Computed values

| crystal | symmetry | system | functional | remark | result |
|---|---|---|---|---|---|
| monoclinic hafnia | P2_1/c | tungsten–hydrogen complex (W_Hf–H_i), total magnetization (μB): 1 for q = -2, 0 for q = -3 | HISS | the host also self-traps holes; such values missed their lab check | vertical emission energy if radiative (hole capture at charge -3) 5.03 eV |
| zinc-blende gallium phosphide | - | iridium at the gallium position, total magnetization (μB): 3 for q = -1, 2 for q = -2 | HISS | the spin is unsure; such values missed their lab check | vertical emission energy if radiative (electron capture at charge -1) 0.19 eV; vertical photoionization energy (electron release from charge -2) 0.62 eV; vertical emission energy if radiative (hole capture at charge -2) 1.92 eV; vertical photoionization energy (hole release from charge -1) 2.35 eV |
| α-quartz SiO2 | P3221 | C on O's site next to F on O's site, net spin 1 μB at charge 0 and 0 μB at charge -1 | DD-r²SCAN | such values missed their lab check | vertical emission energy if radiative (electron capture at charge 0) 2.99 eV; vertical photoionization energy (electron release from charge -1) 5.48 eV; vertical emission energy if radiative (hole capture at charge -1) 5.10 eV; vertical photoionization energy (hole release from charge 0) 7.59 eV |
| α-gallium nitride | - | manganese–tin complex (Mn_Ga–Sn_Ga), total magnetization (μB): 4 for q = +1, 5 for q = 0 | r2SCAN | such energies were too low in their lab check | vertical emission energy if radiative (electron capture at charge +1) 0.69 eV; vertical photoionization energy (electron release from charge 0) 1.89 eV; vertical emission energy if radiative (hole capture at charge 0) 0.47 eV; vertical photoionization energy (hole release from charge +1) 1.67 eV |
| m-zirconium dioxide | - | zinc at the zirconium position, total magnetization (μB): 1 for q = -1, 0 for q = -2 | r2SCAN | one charge is never the lowest (negative U); such energies were too low in their lab check | vertical emission energy if radiative (electron capture at charge -1) 2.64 eV |